{"formula": "reaction AlF2I* → AlF2* + I* on Al-terminated D023-ZrAl3(110)", "xc": "rev-vdW-DF2", "TS Al···I distance (bond cleavage) [Å]": 2.90, "ν‡ (magnitude of the imaginary frequency, fixed slab) [cm^-1]": 3, "transition-state net Bader charge of the adsorbate [e]": -1.17, "zero-point vibrational energy correction to the forward reaction barrier [eV]": -0.01}